DFT results

electron-attachment-induced fragmentation of vapor-phase SnCl2I2 into SnCl2I⁻ and neutral I
functional: r2SCAN-D4//ωB97X-D3(BJ)
remark: not checked against measurements
thermochemical threshold at 0 K: -1.63 eV

gas-phase dissociative electron attachment e⁻ + CoH(chd) → CoH⁻ + chd, chd: 1,3-cyclohexadiene
functional: B2GP-PLYP-D3(BJ)//ωB97X-D3(BJ)
remark: not checked against measurements; spin-contaminated; a ground state's spin is unsure
thermochemical threshold at 0 K: 1.13 eV

dipolar dissociation (DD) channel e⁻ + Cu(OAc)2 → [OAc]⁻ + [Cu(OAc)]⁺ + e⁻ (gas phase)
functional: B2GP-PLYP-D3(BJ)//ωB97X-D3(BJ)
remark: not checked against measurements
thermochemical threshold at 0 K: 9.08 eV

electron-induced dipolar dissociation of gaseous CrO2Cl(NH2) into Cl⁻ and CrO2(NH2)⁺
functional: ωB97M-V//ωB97X-D3(BJ)
remark: not checked against measurements
thermochemical threshold at 0 K: 9.05 eV

dissociative electron ionisation of an isolated Fe(CO)(NO) molecule into Fe(NO)⁺, neutral CO and 2 outgoing electrons
functional: B2GP-PLYP-D3(BJ)//ωB97X-D3(BJ)
remark: not checked against measurements
thermochemical threshold at 0 K: 8.46 eV

the gas-phase dissociative electron attachment e⁻ + IrBr4 → IrBr3⁻ + Br
functional: ωB97M-V//ωB97X-D3(BJ)
remark: not checked against measurements; a ground state's spin is unsure
thermochemical threshold at 0 K: -1.89 eV

gas-phase DI channel e⁻ + RuHCl → 2e⁻ + RuCl⁺ + H
functional: r2SCAN-D4//ωB97X-D3(BJ)
remark: not checked against measurements; a ground state's spin is unsure
thermochemical threshold at 0 K: 10.63 eV

dissociative electron attachment to gas-phase Ru(O2CH) giving O2CH⁻ and Ru
functional: ωB97M-V//ωB97X-D3(BJ)
remark: not checked against measurements; an atom's spin-orbit lowering may be too small
thermochemical threshold at 0 K: 0.52 eV

gas-phase dissociative ionization e⁻ + Sn(nBu)Cl2 → SnCl2 + nBu⁺ (rearranged) + 2 e⁻
functional: ωB97M-V//ωB97X-D3(BJ)
remark: not checked against measurements
thermochemical threshold at 0 K: 7.86 eV

dipolar dissociation (DD) channel e⁻ + SnCl(OH)3 → [OH]⁻ + [SnCl(OH)2]⁺ + e⁻ (gas phase)
functional: r2SCAN-D4//ωB97X-D3(BJ)
remark: not checked against measurements
thermochemical threshold at 0 K: 10.27 eV

EI fragmentation SiH2(NCO) + e⁻ → [NCO]⁺ + SiH2 + 2e⁻ (gas phase)
functional: CCSD(T)//ωB97X-D3(BJ)
remark: not checked against measurements
thermochemical threshold at 0 K: 15.64 eV

gas-phase DI channel e⁻ + ZnBr2 → 2e⁻ + ZnBr⁺ + Br
functional: PBE0-D3(BJ)//ωB97X-D3(BJ)
remark: not checked against measurements
thermochemical threshold at 0 K: 12.51 eV